First-principles data

DFT-PBEsol predicts that PbGe3 (space group C2/m) has a bulk modulus of 51 GPa.
PET-OMat-S (machine-learned potential) predicts that Zr4GeC2S (space group P-6m2) has a bulk modulus of 146 GPa.
DFT-PBEsol gives Zr2NbCo2 (space group Immm) a bulk modulus of 166 GPa.
MACE-MPA-0 (machine-learned potential) predicts that La2CuSi (space group Fm-3m) has a bulk modulus of 56 GPa.
DFT-PBEsol predicts that Al3BN2P2 (space group P3m1) has a bulk modulus of 139 GPa.
DFT-PBEsol gives Ta2NbMo2Rh (space group I4/mmm) a bulk modulus of 243 GPa.
HSE12s predicts that Sr2AlO4 (space group I4/mmm) has a bulk modulus of 125 GPa.
PET-OMAD-S (machine-learned potential) gives Ca2AgAl7 (space group P4mm) a bulk modulus of 60 GPa.